monoclinic Ga2In2AlP3As2 (No. 8)
functional: B3LYP
calculated band gap E_g: 1.67 eV